Calculated properties

Compound, Space group, Functional, Result
half-Heusler VCoGe, -, DFT-r2SCAN, "high-frequency edge of the phonon DOS 378 cm^-1; ωLO,max at Γ 378 cm^-1; centroid of the phonon DOS 241 cm^-1; Debye temperature from the first moment of the phonon density of states 462 K; width of the widest forbidden frequency range between phonon bands 0 cm^-1; zero-point energy 44.8 meV atom⁻¹"
MgInBr3, "Pnma, #62", r2SCAN+rVV10, "high-frequency edge of the phonon DOS 297 cm^-1; ωLO,max at Γ 297 cm^-1"
HgCdO2, C2/m, DFT-r2SCAN, "high-frequency edge of the phonon DOS 712 cm^-1; ωLO,max at Γ 697 cm^-1; centroid of the phonon DOS 251 cm^-1; Debye temperature from the first moment of the phonon density of states 481 K; width of the widest forbidden frequency range between phonon bands 190 cm^-1; zero-point energy 46.6 meV atom⁻¹"
Ba2AuP, "Fm-3m, #225", r2SCAN+rVV10, "high-frequency edge of the phonon DOS 214 cm^-1; ωLO,max at Γ 213 cm^-1; centroid of the phonon DOS 92 cm^-1; Debye temperature from the first moment of the phonon density of states 176 K; width of the widest forbidden frequency range between phonon bands 25 cm^-1; zero-point energy 17.1 meV atom⁻¹"